Calculations on CoLa2Ni4Si3 in P-4m2 with PBEsol+DMFT yield a calculated energy band gap of 0.00 eV.
Calculations on Ti3Ru in Pm-3n with hybrid DFT (HSE06) yield a calculated energy band gap of 0.00 eV.